Simulation summary

Crystal	Space group	Method	Result
triclinic BaAu2SiSeS3	P1	r2SCAN+rVV10	Si–S nearest-neighbor distance 2.14 Å; Si–Se nearest-neighbor distance 2.30 Å; Au–S nearest-neighbor distance 2.33 Å; Ba–S nearest-neighbor distance 3.25 Å
monoclinic CsZnMnCl5	C2/c	r2SCAN+U+rVV10	Zn–Cl nearest-neighbor distance 2.27 Å; Mn–Cl nearest-neighbor distance 2.42 Å; Cs–Cl nearest-neighbor distance 3.31 Å
La2Np2O7	Fd-3m	r2SCAN	Np–O nearest-neighbor distance 2.23 Å; La–O nearest-neighbor distance 2.42 Å
orthorhombic NiZrSnS3	Cmcm	r2SCAN+rVV10	Ni–S nearest-neighbor distance 2.26 Å; Zr–S nearest-neighbor distance 2.54 Å; Ni–Sn nearest-neighbor distance 2.74 Å
orthorhombic K3PtO2	Pnnm	r2SCAN	Pt–O nearest-neighbor distance 1.94 Å; K–O nearest-neighbor distance 2.57 Å
orthorhombic Hf3TiSb2	Immm	r2SCAN	Ti–Sb nearest-neighbor distance 2.87 Å; Hf–Ti nearest-neighbor distance 2.88 Å; Hf–Sb nearest-neighbor distance 2.90 Å
C3H12N12O2	P-1	r2SCAN+rVV10	H–N nearest-neighbor distance 1.02 Å; C–H nearest-neighbor distance 1.09 Å; O–N nearest-neighbor distance 1.25 Å; NN N–N separation 1.30 Å; C–N nearest-neighbor distance 1.33 Å
triclinic In2CrF6	P-1	r2SCAN+U	Cr–F nearest-neighbor distance 1.98 Å; In–F nearest-neighbor distance 2.06 Å
Mg3Ag2Al	P4/mmm	r2SCAN	Mg–Ag nearest-neighbor distance 2.83 Å; Mg–Al nearest-neighbor distance 2.93 Å
MgAg4Au2	P1	r2SCAN	Mg–Au nearest-neighbor distance 2.80 Å; NN Ag–Ag separation 2.84 Å; Ag–Au nearest-neighbor distance 2.86 Å; Mg–Ag nearest-neighbor distance 2.88 Å
orthorhombic La2Rh2Cu	Immm	r2SCAN	Rh–Cu nearest-neighbor distance 2.61 Å; La–Rh nearest-neighbor distance 2.90 Å
tetragonal MnPd2Pt5	I4/mmm	r2SCAN	Mn–Pt nearest-neighbor distance 2.75 Å; NN Pt–Pt separation 2.75 Å; NN Pd–Pd separation 2.76 Å
monoclinic Bi2ZnF8	C2/m	r2SCAN	Zn–F nearest-neighbor distance 1.97 Å; Bi–F nearest-neighbor distance 2.13 Å
rhombohedral Ba2Ni(BO3)2	R-3m	r2SCAN+U	B–O nearest-neighbor distance 1.39 Å; Ni–O nearest-neighbor distance 2.12 Å; Ba–O nearest-neighbor distance 2.73 Å
trigonal NaTlPuCl6	P-31c	r2SCAN+rVV10	Pu–Cl nearest-neighbor distance 2.61 Å; Na–Cl nearest-neighbor distance 2.77 Å; Tl–Cl nearest-neighbor distance 3.13 Å
triclinic C12H14FeN2O2S2	P-1	r2SCAN+rVV10	H–C nearest-neighbor distance 1.08 Å; C–O nearest-neighbor distance 1.15 Å; N–C nearest-neighbor distance 1.34 Å; Fe–C nearest-neighbor distance 1.74 Å; C–S nearest-neighbor distance 1.82 Å
tetragonal La2CoGaSn	P4/mmm	r2SCAN	Co–Ga nearest-neighbor distance 2.32 Å; La–Co nearest-neighbor distance 2.62 Å; La–Sn nearest-neighbor distance 3.50 Å
Sr4Mg3In	P4/mmm	r2SCAN	Sr–In nearest-neighbor distance 3.52 Å; Sr–Mg nearest-neighbor distance 3.62 Å
orthorhombic CaAgAl4	Cmcm	r2SCAN	Ag–Al nearest-neighbor distance 2.56 Å; NN Al–Al separation 2.69 Å; Ca–Al nearest-neighbor distance 2.98 Å
monoclinic Na3Zn2PdO6	C2/m	r2SCAN	Pd–O nearest-neighbor distance 2.01 Å; Zn–O nearest-neighbor distance 2.10 Å; Na–O nearest-neighbor distance 2.32 Å
tetragonal IrPtGa4	I41/amd	r2SCAN	Ir–Ga nearest-neighbor distance 2.54 Å; Pt–Ga nearest-neighbor distance 2.58 Å
triclinic C30H24CdN4O8	P-1	r2SCAN+rVV10	H–O nearest-neighbor distance 0.99 Å; N–H nearest-neighbor distance 1.03 Å; H–C nearest-neighbor distance 1.08 Å; C–O nearest-neighbor distance 1.25 Å; N–C nearest-neighbor distance 1.34 Å; NN C–C separation 1.36 Å
monoclinic Na4Pd(PO4)2	C2/m	r2SCAN	P–O nearest-neighbor distance 1.52 Å; Pd–O nearest-neighbor distance 2.04 Å; Na–O nearest-neighbor distance 2.33 Å
orthorhombic CuScSn2S5	Cmc21	r2SCAN	Cu–S nearest-neighbor distance 2.25 Å; Sn–S nearest-neighbor distance 2.46 Å; Sc–S nearest-neighbor distance 2.51 Å
ZnInMoF6	P312	r2SCAN+U	Zn–F nearest-neighbor distance 2.04 Å; Mo–F nearest-neighbor distance 2.07 Å; In–F nearest-neighbor distance 2.74 Å
monoclinic Y4AsPTe2	P2/m	r2SCAN+rVV10	Y–P nearest-neighbor distance 2.80 Å; Y–As nearest-neighbor distance 2.85 Å; Y–Te nearest-neighbor distance 3.10 Å
monoclinic Rb3Y2PuO6	C2/m	r2SCAN	Y–O nearest-neighbor distance 2.31 Å; Pu–O nearest-neighbor distance 2.38 Å; Rb–O nearest-neighbor distance 2.89 Å
rhombohedral LiCr2SbO6	R3	r2SCAN+U	Sb–O nearest-neighbor distance 1.96 Å; Cr–O nearest-neighbor distance 1.97 Å; Li–O nearest-neighbor distance 2.01 Å
monoclinic Mn2CoRhAs2	Pm	r2SCAN	Co–As nearest-neighbor distance 2.31 Å; Rh–As nearest-neighbor distance 2.43 Å; Mn–As nearest-neighbor distance 2.49 Å
triclinic C9H10ClNO2	P-1	r2SCAN+rVV10	H–Cl nearest-neighbor distance 2.11 Å
orthorhombic FrGeH3	Pmn21	r2SCAN+rVV10	Ge–H nearest-neighbor distance 1.60 Å; Fr–H nearest-neighbor distance 3.25 Å
trigonal Cd2OS	P3m1	r2SCAN	Cd–O nearest-neighbor distance 2.18 Å; Cd–S nearest-neighbor distance 2.48 Å